## ZnCd2BeAs8 (C222)
r2SCAN+rVV10 results
mass density: 5.64 g/cm³
energy relative to the most stable decomposition products: 70 meV per atom
crystal binding energy relative to isolated atoms: 2.83 eV/atom

## CdHgI4 (P2/m)
r2SCAN meta-GGA results
total magnetic moment per atom: 0.00 μ_B/atom

## Ti3HfPb4O12 (I4mm)
r2SCAN with the gap of HSE06, with independent particles results
k_film(532 nm): 0.00
film n at 532 nm: 2.40

## Ni2Nb5B5 (Cmcm), (0 2 3) surface, spin-unpolarized
r2SCAN meta-GGA results
γ_surf: 3.45 J m-2

## PdCs2Te2 (Pbam)
r2SCAN+rVV10 results
total magnetic moment per atom: 0.00 μ_B/atom

## PdBe2 (Fd-3m)
DFT-LDA results
shear modulus μ: 67 GPa
modulus of elasticity in tension: 179 GPa

## InS (Cmce)
a fit to the RPA's screening (on r2SCAN's bands) results
reciprocal screening length: 1.25 Å⁻¹

## Au3AsS3 (R3c), temperature: 600, bands: hse06, carriers: electrons, doping: 19
r2SCAN's bands fitted to HSE06's (with spin-orbit coupling) results
HSE06+SOC band gap of the bands used: 2.16 eV

## MoSi12As6 (R-3)
r2SCAN meta-GGA results
shear modulus μ: 24 GPa
modulus of elasticity in tension: 64 GPa

## GaZnBa4N4 (C2/m), (1 1 -2) surface
r2SCAN+rVV10 results
E_vac − EF: 1.94 eV

## GeAsTe (Pnna), temperature: 900, bands: hse06, carriers: electrons, doping: 19
perturbation theory (r2SCAN) results
electronic dielectric constant supplied to AMSET: 8.9

## InPd2Sb (P4/mmm)
DFT (PBEsol) results
total magnetic moment per atom: 0.00 μ_B/atom

## W5Se4S6 (R3m)
r2SCAN+D4 results
total magnetic moment per atom: 0.00 μ_B/atom

## ScDySe3 (Pnma)
r2SCAN+rVV10 results
volume per atom: 23.9 Å³/atom

## KN3H (P1)
HSEsol results
heat of formation: -0.19 eV/atom

## TaAu2CuTe4 (P-42m), temperature: 300
r2SCAN meta-GGA results
lattice thermal conductivity along the most conductive direction at 300 K (BTE, r2SCAN): 2.32 W/(m K)
average lattice thermal conductivity κL at 300 K without isotope scattering (Boltzmann transport equation, r2SCAN): 2.21 W/(m K)
Γ_4ph/Γ_total of heat-carrying phonons at 300 K (r2SCAN, BTE): 13.6 %
mean free path above which phonons carry half of the heat at 300 K (Boltzmann transport, r²SCAN): 138.4 nm
phononic thermal conductivity κph parallel to the crystallographic a axis at 300 K from the BTE at the r2SCAN level: 2.15 W/(m K)
phonon thermal conductivity along b at 300 K from r²SCAN Boltzmann transport calculations: 2.15 W/(m K)